DD-r2SCANH with spin-orbit coupling predicts that GaLaSe2 [#6] has a calculated E_gap of 1.09 eV.
r2SCAN predicts that the (110) surface of orthorhombic TaNaO3 [#62] has a γ_surf of 1.15 J/m2.
r2SCAN predicts that Co2Gd [#227] has a max. atomic moment of 7.41 μB, a saturation magnetisation μ_0M_s of 1.27 T, a Fermi-level spin polarization magnitude of 77 % and an energetic preference for ferromagnetism over the lowest-lying alternative ordering of -119 meV per magnetic atom. Experimentally, Co2Gd (Fd-3m) has a saturation magnetisation of 0.65 T (293 K).
r2SCAN predicts that Sc3ZnN2 [#194] has an enthalpy of formation of -1.49 eV/atom.
r2SCAN+rVV10 predicts that the (110) surface of CdHg2Se3 [#9] has a γ_surf of 0.43 J/m2.
r2SCAN gives tau-Ni21B6Sb2 a shear modulus μ of 80 GPa and an elastic modulus (E) of 214 GPa.
r2SCAN+rVV10 predicts that the (10-14) surface of α-LiAlO2 [R-3m] has a VBM depth below vacuum of 6.21 eV.
r2SCAN predicts that Mn4N3 [#139] has a net magnetization of 0.11 μB per atom.
r2SCAN+rVV10 gives ZrTi2Ga5 [I4/mmm] a mean atomic volume of 16.1 Å3/atom.
r2SCAN+D4 predicts that HfBr [#166] has a net magnetization of 0.00 μB per atom.
RPBE predicts that Nd5AsS4 [#87] has a DFT-RPBE adsorption energy E_ads of N of 0.88 eV.
r2SCAN0 gives Ba9Ca17PdO27 [P3m1] a calculated E_gap of 4.36 eV.